Calculated properties

MACE-MPA-0 (machine-learned potential) gives the (10-11) surface of Ti7Co6 in R-3m (4.2 Å film) (remark: doubtful: this method may have relaxed the cell to another structure than the given one) a surface energy of 2.2 J/m2.

DFT-HSE06 predicts that the neutral H_{i} defect in Hf4NbCN4 in R3m (30-atom cell, from the pure elements) (remark: doubtful: it includes the strain energy of another functional's geometry) has a defect formation energy of 1.4 eV.

DFT-HSE06 gives a (010) slab of KAsF6 in C2/m (7.7 Å film) an electron affinity of 3.0 eV.

DFT-r2SCAN predicts that YPd2Zn4 in P42/mnm has a volume of 17 Å³/atom.

DFT-PBEsol gives a (110) slab of SrAgBi in F-43m (10.0 Å film) an electron affinity of 3.5 eV.

DFT-r2SCAN predicts that the (100) surface of SnTe3 in P4/nmm (8.8 Å film) (remark: doubtful) has a density of states within about 0.2 eV of the Fermi level of 0.423 states/eV per atom.

DFT-HSE06 predicts that a (100) slab of In2BP3 in I-4m2 (3.7 Å film) has an ionization energy of 5.0 eV.

r²SCAN50 gives Li2CoGeS4 in Pc a calculated widest gap near the Fermi level of 6.083 eV, a calculated gap between filled and empty levels of 6.083 eV and a largest spin moment on one atom of 2.747 μB.

DFT (LDA) predicts that HfSn4Se10 in P-3m1 has an energy of formation of -0.5 eV/atom.

SOGGA predicts that a neutral O vacancy (next to 1 Co) in Sr4TiCoO8 in Cmmm (28-atom cell) has a net spin moment of the cell of 1.998 μB and a largest spin moment on one atom of 1.433 μB.

rVV10 predicts that an ultrathin sheet of Sn3ZnO4 in Amm2 (1 layer) has a mean electron mass of 0.81 m_e.

DFT-HSE06 gives V4Mo3 in R-3m a density of states within about 0.4 eV of the Fermi level of 0.682 states/eV per atom.

PET-OMat-S+D3(BJ) (machine-learned potential) gives the neutral Va_{Al} defect (site 1 of 2) in Ga3Al2As4Sb in Cm (30-atom cell, from the pure elements) a defect formation energy of 2.9 eV.

HSE12s predicts that a sheet of NbSe2IBr in P-1 (1 layer) has a calculated smallest direct gap of 2.084 eV and a hole mass (harmonic mean over directions) of 1.241 m_e.

DFT-r2SCAN predicts that the Cl_{C} defect (site 1 of 2) in Hf4NbC2N3 in Cm (1 in 6) has a substitution energy of 3.3 eV.

DFT-r2SCAN predicts that the neutral Va_{Pt} defect in PtPd3Ga4 in R3 (32-atom cell) has a mean outward shift of the defect site's first shell of neighbours of -0.056 Å and a largest shift of a host atom of 0.148 Å.

r²SCAN+SOC gives the neutral Va_{Cu} defect in Pd2CuIn in P4/mmm (32-atom cell) a density of states within about 0.4 eV of the Fermi level of 0.247 states/eV per atom.

rSCAN gives the neutral Va_{Ir} defect in Ba2IrO4 in I4/mmm (35-atom cell) a density of states within about 0.4 eV of the Fermi level of 0.578 states/eV per atom.

MACE-MPA-0 (machine-learned potential) predicts that the Sn_{As} defect in ThCr2Si2-type SrRh2As2 (1 in 10) has a substitution energy of 0.4 eV.

WC predicts that a (10-10) slab of HfZr2Ru3 in P-3m1 (11.8 Å film) (remark: doubtful: it includes the strain energy of another functional's geometry) has a surface energy of 2.7 J/m2.

DFT-HSE06 predicts that the neutral Va_{N} defect (site 2 of 4) in InAlN2 in Pmn21 (32-atom cell) has a calculated gap between filled and empty levels of 0.000 eV.

DFT-r2SCAN gives the In_{Al} defect in LaAg3Al2 in P6/mmm (1 in 12) a density of states within about 0.4 eV of the Fermi level of 0.536 states/eV per atom.

DFT (LDA) predicts that a sheet of HfSHBr in R3m (2 layers) (remark: doubtful) has an ionization energy of 6.8 eV.

DFT-r2SCAN gives the neutral Va_{K} defect (site 2 of 2) in K4NaAt5 in R-3m (30-atom cell, from the pure elements) a defect formation energy of 4.2 eV.